When CF3 adsorbed on Mo(110) is calculated with rev-vdW-DF2, the nearest surface Mo distance from adsorbate F is 2.39 angstrom, the nearest surface Mo distance from adsorbate C is 2.23 angstrom and the maximum F-C bond length within the adsorbate is 1.45 angstrom.